Calculated properties

crystal & symmetry & case & theory & ionisation energy [eV] & lab value \\
\hline
GaS2 & P-1 & (010) surface, ending in S over S and 2 Ga, from the bulk band edges & r²SCAN+rVV10 & 5.4 & - \\
Te2SeO7 & Pmn21 & (110) surface, ending in O over O and O, from the bulk band edges & HSE06 hybrid DFT & 8.2 & - \\
triclinic strontium cobalt tungstate & P$\bar{1}$, no. 2 & (01$\bar{2}$) face, top layer O, then O, from the bulk band edges & r²SCAN+U & 5.9 & - \\
β-tungsten trioxide & Pbcn, no. 60 & (010) face, top layer O, then WO, from the bulk band edges & r2SCAN meta-GGA & 8.3 & - \\
Cu2O(SO4) & C2/m & (001) surface, ending in O over S, from the bulk band edges & r2SCAN meta-GGA & 8.3 & - \\
orthorhombic BaVN$_{2}$ & Cmce, no. 64 & (010) face, top layer Ba, then N, from the bulk band edges & HSE06 hybrid DFT & 1.8 & - \\
monoclinic manganese pyroarsenate & C2/m, no. 12 & (010) face, top layer Mn, then 2 O, from the bulk band edges & r²SCAN+U & 6.2 & - \\
monoclinic CuTi$_{2}$O$_{2}$(PO$_{4}$)$_{2}$ & P2$_{1}$/c, no. 14 & (10$\bar{1}$) face, top layer TiO$_{2}$, then O, from the bulk band edges & HSE06 hybrid DFT & 8.6 & - \\
MnSeO3 & P21/c & (010) surface, ending in Se (out of SeO) over half a plane of Mn2O4, O (out of SeO), O, Mn, O, SeO, SeO, O, Mn, O and SeO, from the bulk band edges & HSE06 hybrid DFT & 6.7 & - \\
rock-salt sodium chloride & - & (210) face, top layer a half layer of NaCl, then NaCl, from the bulk band edges & HSE06 hybrid DFT & 7.6 & NaCl (Fm-3m): ionisation energy = 8.54 eV (photoelectric threshold) \\
triclinic C$_{20}$H$_{31}$N$_{8}$O$_{11}$V$_{3}$Zn$_{2}$ & P1, no. 1 & (010) face, top layer C, then O, 3 H (out of 4 H) and N, from the bulk band edges & HSE06 hybrid DFT & 7.1 & - \\
La(CO3)F & P-62m & (10-10) surface, ending in O over C, from the bulk band edges & HSE06 hybrid DFT & 7.1 & - \\
Mg3HgTe4 & P-43m & (110) surface, ending in Mg2Te2 over MgHgTe2, from the bulk band edges & r²SCAN+rVV10 & 5.8 & - \\
Rb2WBr6 & C2/m & (20-1) surface, ending in RbBr3 over W, from the bulk band edges & HSE06 hybrid DFT & 5.7 & - \\
double perovskite Sr$_{2}$InIrO$_{6}$ & - & (001) face, top layer Sr$_{2}$O$_{2}$, then 2 O, from the bulk band edges & r2SCAN meta-GGA & 2.9 & - \\
Ag2In2Se3S & C2 & (001) surface, ending in Ag over Se, from the bulk band edges & r²SCAN+rVV10 & 5.7 & - \\